compound  system  method  remark  Ir 4f7/2 core-electron binding energy (CEBE) from EF on a scale anchored to one measured line [eV]  XPS chemical shift of Ir 4f7/2 from the substrate component [eV]
Ir(111), with a quarter layer of O in fcc hollows (2×2)  surface Ir atom (bonded to 9 Ir, and to S of the adsorbate; 1.1 Å below the adsorbate-free surface's top heavy atom) beside intact adsorbed MeSH, coverage 0.98 per nm²  PBEsol ΔSCF on r2SCAN+rVV10 geometries  its lab check passed, but had no case like this  60.52  -0.29